First-principles data

rhombohedral rhenium diboride (ReB2) [R-3m, rhombohedral] (-1.6% biaxial strain in the (10-10) plane) was studied in r²SCAN, where its strain normal to the (10-10) plane equals 1.014 %.